First-principles data

* Br6 Ca1 Cu1 Y1 (space group C2, No. 5): r²SCAN+rVV10 lowest optical vibration at Γ 45 cm⁻¹, highest vibration at Γ, with the longitudinal shift 258 cm⁻¹
* Ge3 In2 O18 Te3 (space group P321, No. 150): r2SCAN lowest optical vibration at Γ 104 cm⁻¹, highest vibration at Γ, without the longitudinal shift 751 cm⁻¹